First-principles data

[r2SCAN meta-GGA] Zr4Fe7Co (P-3m1): largest local moment = 2.68 μB, volume magnetization μ_0M = 0.95 T, modulus of the electron spin polarization P(E_F) = 24 %, ferromagnetic stabilization energy relative to the lowest competing magnetic order = 64 meV per magnetic atom
[r2SCAN+U] trigonal CoO₆RuZr (P312, #149): calculated density = 5.97 g cm⁻³, energy relative to competing phases = 57 meV atom⁻¹
[r2SCAN+rVV10] monoclinic MgSbTe (Cm, #8): formation energy per atom = -0.47 eV per atom
[HSE06+D3] monoclinic zirconyl oxalate (C2/c, #15): formation energy per atom = -2.00 eV per atom